Computed values

thermal Ru ALD (precursor: Ru(DMPD)2, reactant gas: H2, substrate: Ru(10-15)), doses: 10 Pa for 2 s then 100 Pa for 10 s, with 5 s purges, dmpd: 2,4-dimethylpentadienyl by a mean-field microkinetic model on optB88-vdW//rev-vdW-DF2 (worse than guessing on published processes) (remark: this model missed its lab check; every site acts as a step edge in the model; the precursor already loosens a ligand as it lands; the model has no sink for the precursor's carbon, so any that stays limits growth) -> ALD window lower temperature limit, 50–400 °C scan 50 °C